Calculated properties

formula	space group	system	functional	remark	theoretical lowest direct bandgap [eV]	expt.
As2Se3	P-3m1	-	MS1	-	0.784	As2Se3 (phase not stated): smallest direct gap = 2.2 eV (single crystal, optical absorption and photoconduction)
KAg3Te2	#12	-	DFT (PBEsol)	doubtful: the gap is so narrow that the bands may be crossed or inverted	0.177	-
HgZn4S3Se2	#44	-	HISS+SOC	-	2.356	-
CaTi2WO8 (110)	#12	d_slab = 14.1 Å	hybrid DFT (HSE06)	-	3.775	-
SrHN (110)	#107	d_slab = 13.2 Å	hybrid DFT (HSE06)	-	1.868	-
Mo3S5Te	#8	2D slab, layer number N = 1	HISS	-	2.198	-
HfZrSSe3	#8	-	rev-vdW-DF2	-	0.393	-
Ga5PSb4	#44	-	hybrid DFT (HSE06)	-	0.684	-